Simulation summary

Task: estimate the GFN1-xTB (tight binding) result for In4As3P (Cm) (remark: without LO-TO splitting).
Answer: highest-frequency Γ mode without LO–TO splitting 325 cm⁻¹

Task: estimate the PBEsol result for AlMo2 (I4/mcm) (remark: without LO-TO splitting).
Answer: highest-frequency Γ mode without LO–TO splitting 521 cm⁻¹

Q: What does r²SCAN give for AlKSiO4 (I-4) (remark: without LO-TO splitting)?
A: The highest-frequency Γ mode without LO–TO splitting is 1030 cm⁻¹.

Task: estimate the PET-OMat-S (machine-learned potential) result for Al2NiLa (Cmcm) (remark: without LO-TO splitting).
Answer: highest-frequency Γ mode without LO–TO splitting 344 cm⁻¹